Computed values

## Ti<sub>3</sub>HfC<sub>2</sub>N<sub>2</sub> (#65), same cell size and shape as Ti<sub>3</sub>NbC<sub>2</sub>N<sub>2</sub>
HSE06 results
density of electronic states g(E) within roughly 0.2 eV on either side of the Fermi level: 0.261 states/eV per atom